Calculated properties

Task: estimate the r2SCAN+rVV10 result for Fm-3m TiC(100) on Pm-3m BaSnO3(100).
Answer: minimum interfacial distance 2.22 Å and interface dipole potential step ΔV 0.649 eV

Q: What does r2SCAN meta-GGA give for K3W4O12 (Im-3m)?
A: The enthalpy of formation is -2.34 eV atom⁻¹.

Task: estimate the r2SCAN+rVV10 result for I41/amd YSi2(001) on Fm-3m CaS(100), fit 2.
Answer: minimum interfacial distance 2.75 Å and interface dipole potential step ΔV 1.12 eV

Task: estimate the r2SCAN+rVV10 with HSE06 band edges result for HfN(100) on top of AlGaN2(010) [wurtzite (10-10)] (remark: this method failed a lab check: a barrier's change between two metals on one substrate).
Answer: n-SBH 2.19 eV and p-SBH 2.19 eV

Task: estimate the r2SCAN with hybrid band edges result for a film of a-Lu0.6P0.4O1.9 on 4H-SiC (remark: a learned potential made the glass; this method failed a lab check: barrier for electrons).
Answer: conduction-band offset ΔEc (Lu0.6P0.4O1.9 relative to 4H-SiC) 2.15 eV

Task: estimate the r2SCAN+rVV10 result for SrHg(110) deposited on CaF2(110).
Answer: minimum interfacial distance 2.58 Å and interface dipole potential step ΔV 1.74 eV

Q: What does r2SCAN meta-GGA give for Zr6Hg2O (Fm-3m)?
A: The density ρ is 9.00 g/cm³, the E_hull (compound itself excluded from the hull) is 90 meV per atom, the cohesive energy is 4.94 eV atom⁻¹ and the density of states at the Fermi energy is 1.15 per eV per atom.

Q: What does r2SCAN+rVV10 with HSE06 band edges give for the NaMgF3(001)/La2Si2O7(011) heterojunction?
A: The VBM of NaMgF3 relative to La2Si2O7 is -2.45 eV and the CBM of NaMgF3 relative to La2Si2O7 is 0.212 eV.